{"compound": "dried amorphous SiO2, with strained, exposed Si and 1.4 free OH per nm²", "system": "reaction [C6H5N]H* + HfCl4 → [C6H5N]HfCl3* + HCl at a full inhibitor layer of aniline (bound by aniline → C6H6N* + H*; 1.4 per nm²), less one molecule per cell,, 1.45 nm² cell, gas at 10 Pa", "method": "transition-state theory on r2SCAN+rVV10", "remark": "not checked against measurements; an unconfirmed saddle; one patch of a glass that a learned potential made; the slab has a lower form; with estimated vibrations", "base-10 logarithm of the Arrhenius A factor for reaction from the adsorbed precursor state in s⁻¹ at 250 °C": 13.1, "log10(k/s⁻¹) from the adsorbed state at 250 °C": -5.0}
{"compound": "bare Mo(110)", "system": "reaction [C6H12BO2]* + MoCl5 → Cl* + [C6H12BO2]MoCl4* at a full inhibitor layer of pinacolborane (bound by HBpin → BC6H12O2* + ½ H2; 2.6 per nm²), 1.54 nm² cell, gas at 10 Pa", "method": "transition-state theory on r2SCAN+rVV10", "remark": "not checked against measurements; each molecule is taken to wait as the bound ion; from a constrained structure, not a true saddle; the adsorbed precursor is ionized, so this holds only at about one per cell; with estimated vibrations", "base-10 logarithm of the Arrhenius A factor for reaction from the adsorbed precursor state in s⁻¹ at 400 °C": 12.0, "log10(k/s⁻¹) from the adsorbed state at 400 °C": -14.5}
{"compound": "clean (111) facet of Cu", "system": "reaction [C4H4N]* + Hf(NMe2)4 → NMe2* + [C4H4N]Hf(NMe2)3* (Hf(NMe2)4 = tetrakis(dimethylamido)hafnium) at a full inhibitor layer of pyrrole (bound by pyrrole → C4H4N* + ½ H2; 4.0 per nm²), less one molecule per cell,, surface cell area 1.48 nm², p = 10 Pa", "method": "transition-state theory on r2SCAN+rVV10", "remark": "not checked against measurements; with estimated vibrations", "base-10 logarithm of the Arrhenius A factor for reaction from the adsorbed precursor state in s⁻¹ at 250 °C": 13.1, "log10(k/s⁻¹) from the adsorbed state at 250 °C": 8.8}
{"compound": "bare Ru(0001)", "system": "reaction Ru(tmm)(CO)3 → Ru(tmm)(CO)3* (between the inhibitors; Ru(tmm)(CO)3 = tricarbonyl(trimethylenemethane)ruthenium) at a full inhibitor layer of (dimethylamino)trimethylsilane (bound by SiMe3(NMe2) → SiC5H14N* + ½ H2; 1.9 per nm²), 1.57 nm² cell, gas at 10 Pa", "method": "transition-state theory on r2SCAN+rVV10", "remark": "not checked against measurements; from a constrained structure, not a true saddle; the inhibitors move aside, over an unknown barrier; the top may be a constrained point on the way into the layer; with estimated vibrations", "base-10 logarithm of the Arrhenius A factor for reaction from the adsorbed precursor state in s⁻¹ at 250 °C": 12.1, "log10(k/s⁻¹) from the adsorbed state at 250 °C": 2.9}
{"compound": "clean (100)-oriented TiN surface", "system": "reaction [C4H7O]* + Ru(dmbd)(CO)3 → [C4H7O]Ru(dmbd)(CO)2* + CO (Ru(dmbd)(CO)3 = tricarbonyl(2,3-dimethylbutadiene)ruthenium) at a full inhibitor layer of butanal (bound by butanal → C4H7O* + ½ H2; 5.6 per nm²), less one molecule per cell,, surface cell area 1.78 nm², p = 10 Pa", "method": "transition-state theory on r2SCAN+rVV10", "remark": "not checked against measurements; from a constrained structure, not a true saddle; its electronic state is in doubt; with estimated vibrations", "base-10 logarithm of the Arrhenius A factor for reaction from the adsorbed precursor state in s⁻¹ at 250 °C": 11.1, "log10(k/s⁻¹) from the adsorbed state at 250 °C": -24.5}
{"compound": "a-Al2O3 with an OH site density of 7.2 sites/nm²", "system": "reaction MeSH → SMe* + H* (by S-H scission; MeSH = methanethiol), surface cell area 1.11 nm², p = 10 Pa", "method": "transition-state theory on r2SCAN+rVV10", "remark": "this method missed its lab check on sticking probabilities; one patch of a glass that a learned potential made; the slab has a lower form; with estimated vibrations", "base-10 logarithm of the Arrhenius A factor for reaction from the adsorbed precursor state in s⁻¹ at 250 °C": 13.7, "log10(k/s⁻¹) from the adsorbed state at 250 °C": 6.2}
{"compound": "amorphous Si3N4 with 4.3 NH2 and 4.3 NH per nm²", "system": "reaction [C5H7O2]* + Hf(MeCp)2Me(OMe) → Me* + [C5H7O2]Hf(MeCp)2(OMe) (Hf(MeCp)2Me(OMe) = methoxo(methyl)bis(methylcyclopentadienyl)hafnium) at a full inhibitor layer of acetylacetone (enol) (bound by Hacac + NH2* → C5H7O2* + NH3; 3.4 per nm²), less one molecule per cell,, 1.16 nm² cell, gas at 10 Pa", "method": "transition-state theory on r2SCAN+rVV10", "remark": "not checked against measurements; a higher saddle may lie on the way; an unconfirmed saddle; its edge-sharing tetrahedra may be unusually reactive; one patch of a glass that a learned potential made; the slab has a lower form; with estimated vibrations", "base-10 logarithm of the Arrhenius A factor for reaction from the adsorbed precursor state in s⁻¹ at 250 °C": 9.8, "log10(k/s⁻¹) from the adsorbed state at 250 °C": -22.8}
{"compound": "bare W(110)", "system": "reaction [C5H7N2]* + Mo(CO)6 → [C5H7N2]Mo(CO)5* + CO at a full inhibitor layer of 1,3-dimethylimidazol-2-ylidene (bound by IMe → C5H7N2* + ½ H2; 3.4 per nm²), 1.48 nm² cell, gas at 10 Pa", "method": "transition-state theory on r2SCAN+rVV10", "remark": "not checked against measurements; from a constrained structure, not a true saddle; with estimated vibrations", "base-10 logarithm of the Arrhenius A factor for reaction from the adsorbed precursor state in s⁻¹ at 250 °C": 10.0, "log10(k/s⁻¹) from the adsorbed state at 250 °C": -23.5}
{"compound": "amorphous Ta2O5 with 4.7 OH per nm²", "system": "reaction [C2H3O2]* + MoCl5 → Cl* + [C2H3O2]MoCl4* at a full inhibitor layer of acetic acid (bound by AcOH + OH* → C2H3O2* + H2O; 3.9 per nm²), less one molecule per cell,, 1.27 nm² cell, gas at 10 Pa", "method": "transition-state theory on r2SCAN+rVV10", "remark": "not checked against measurements; a higher saddle may lie on the way; an unconfirmed saddle; one patch of a glass that a learned potential made; other bonds change too; the slab has a lower form; with estimated vibrations", "base-10 logarithm of the Arrhenius A factor for reaction from the adsorbed precursor state in s⁻¹ at 400 °C": 13.2, "log10(k/s⁻¹) from the adsorbed state at 400 °C": 8.3}